DFT results

When LiRuF6 in R-3 is calculated with r2SCAN and HSE06, the highest polar longitudinal frequency is 729 cm-1.
When Mg3CdSe4 in P-43m is calculated with r2SCAN+rVV10 and r2SCAN, the strongest Raman line is 58 cm-1, the strongest Raman line percent of area is 76, the strongest Raman line efficiency is 310 ×10⁻⁹ per cm per sr, the total Raman efficiency is 410 ×10⁻⁹ per cm per sr and the mean electronic permittivity is 4.69.
We ran r²SCAN on La3Pd4Ge4 in Immm and found that its resistivity at 300 K is 84.0 μΩ cm.
When CoCrWO6 in P4_2nm is calculated with r2SCAN+U, the rms displacement at 298 K (O, c) is 0.061 Å and the rms displacement at 298 K (O, perpendicular to c) is 0.069 Å.